TaNbC2 in P-6, no. 174 | DFT (PBE) | density of states N(E) averaged over approximately E_F ± 0.4 eV 0.517 states/eV per atom
Ba2YCu3O8 in P4/mmm, no. 123, pressurized to 4 GPa | DFT (PBEsol) | density of states N(E) averaged over approximately E_F ± 0.4 eV 0.493 states/eV per atom